Crystal	Space group	System	Functional	Volume [Å³/atom]
CuAu-I Ga0.5Al0.5As	-	-	PBE	23.7
orthorhombic CoFe3Ni2	Pmmm	under 7.5 GPa pressure	PBE	10.9